a substrate-free Hf0.5Zr0.5O2 film 8 cation layers thick, cut parallel to the (112) plane of the tetragonal P42/nmc crystal (indexed on a 3.6 × 3.6 × 5.2 Å cell, Hf and Zr in alternate planes, with 3 H2O taken up on each face per 37 Å² cell) was studied in one-shot HSE06 on r²SCAN+rVV10 orbitals and geometries (remark: not checked against measurements; it may have no barrier to the lower form; only metastable), where its formation energy relative to monoclinic P21/c bulk and gas-phase H2O at 0 K equals 46.8 meV per cation. an unsupported (110) nanosheet comprising 8 cationic layers of orthorhombic Pca21-ZrO2 (polar axis c, with 2 H2O taken up on each face per 37 Å² cell) was studied in one-shot HSE06 on r²SCAN+rVV10 orbitals and geometries (remark: not checked against measurements), where its formation energy relative to monoclinic P21/c bulk and gas-phase H2O at 0 K equals 81.7 meV per cation and its ΔE_bulk of the parent phase relative to the m-phase (P21/c) equals 62.4 meV per cation. a substrate-free HfO2 film 8 cation layers thick, cut parallel to the (100) plane of the tetragonal P42/nmc crystal (indexed on a 3.6 × 3.6 × 5.2 Å cell, with 5 H2O taken up on each face per 37 Å² cell) was studied in LDA on r²SCAN+rVV10 geometries (remark: not checked against measurements; it may have no barrier to the lower form; only metastable), where its formation energy relative to monoclinic P21/c bulk and gas-phase H2O at 0 K equals -291.8 meV per cation.